Task: estimate the r²SCAN+rVV10 result for monoclinic C13H12BrN3O4 (space group Cc).
Answer: me* (DOS) 18 mₑ, effective conduction band density of states (300 K) 2e+21 cm⁻³, energy of the next conduction band above the lowest one 0.00 eV, hole effective mass mh* 13 mₑ, hole DOS mass mdh 11 mₑ and Nv at 300 K 9.8e+20 cm⁻³